ordered Zn₀.₇₅Cd₀.₂₅As₂ [C222, no. 21] was studied in PBEsol (remark: doubtful: the gap is so narrow that the bands may be inverted), where its mh* (harmonic average over directions) equals 0.192 m₀.

Within PBE+D3(BJ), phosphorus substituting for selenium (next to 3 Mo) in ordered W₀.₅Mo₀.₅Se₂ [P6̄m2, no. 187] (1-in-16 doping, with -1.6% equibiaxial strain parallel to (0001)) is found to have a cell parameter a of 3.227 Å, a c of 12.63 Å, an avg. dopant–NN distance (3 neighbors) of 2.395 Å and a relative change in volume per atom of -1.621 %.

The (001) surface of α-cristobalite silicon(IV) oxide (thickness t = 8.6 Å) was studied in r2SCAN (remark: doubtful: it includes the strain energy of another functional's geometry), where its surface energy equals 2.26 J/m^2. In the lab, SiO2 (phase not stated) shows a mean surface energy of 0.287 J/m² (surface free energy in vacuo).

Within r2SCAN, chlorine substituting for selenium in ThGeSe [I4/mmm, no. 139] (25% Cl-doped) is found to have a D(E) averaged from about 0.4 eV below to about 0.4 eV above EF of 0.255 states/eV per atom.

Within PBEsol, a (11-20) film of CoPdNi (about 8 Å thick, with Fe for the outermost Pd) is found to have a work function Φ of 4.29 eV.

Within r²SCAN+D4, a neutral oxygen interstitial in orthorhombic silicon(IV) selenide [Ibam, no. 72] (36-atom supercell, Si-rich conditions) (remark: doubtful: it includes the strain energy of another functional's geometry) is found to have a formation energy of -1.41 eV.

The (112̄0) surface of AgW₂ [P3̄m1, no. 164] (thickness t = 4.6 Å) was studied in SevenNet-l3i5 (machine-learned potential), where its surface energy equals 2.53 J/m^2.

The (101̄0) surface of CaLiP [P6̄2m, no. 189] (thickness t = 18.0 Å) was studied in LDA, where its calculated energy gap equals 0.96 eV.

Within rev-vdW-DF2, a neutral selenium vacancy (next to 1 Mo and 2 W) in ReMo₂WSe₈ [Pmm2, no. 25] (simulation box of 24 atoms) is found to have a D(E) averaged from about 0.4 eV below to about 0.4 eV above EF of 0.295 states/eV per atom.

Within r2SCAN, the (100) surface of Al₃Hf₂ [Fdd2, no. 43] (thickness t = 7.1 Å) is found to have an avg. NN distance rNN of 2.710 Å, a geometric slab thickness excluding atomic radii of 6.095 Å and a minimum interatomic distance of 2.586 Å.

AlGa₂AsSb₂ [Imm2, no. 44] was studied in PET-OMat-S+D3(BJ) (machine-learned potential), where its lowest ω_opt(Γ) (< 0 if imaginary) equals 51.02 1/cm.

Within PBE0@PBE, cadmium substituting for magnesium (site 1 of 2) in ZnMg₂O₃ [C2/m, no. 12] (site fraction 1/12) is found to have a calculated largest gap near EF of 4.773 eV and a calculated energy gap between occupied and unoccupied states of 4.773 eV.